Hf6Fe16Si7 (Fm-3m): calculated and measured properties

### Lattice constant a
| source | value | notes |
|---|---|---|
| DFT (PBE) | 11.38 Å | calculated |
| experiment | 11.48 Å | Mg6Cu16Si7 type, X-ray powder diffraction |